Simulation summary

Al4BN4P (Cm) was studied in DFT-r2SCAN (remark: doubtful: the cell and its end members may not have kept one structure), where its mixing energy relative to B5N4P and Al5N4P in the Imm2 structure equals 189.4 meV atom⁻¹.